Simulation summary

Within DFT (LDA), Cd1 Hg3 S2 Se1 Te1 (Amm2) (remark: doubtful: it includes the strain energy of another functional's geometry) is found to have an energy of mixing ΔE_mix (reference states: CdHg3S2Te2 and CdHg3S2Se2, both in space group Amm2) of 11.15 meV/atom.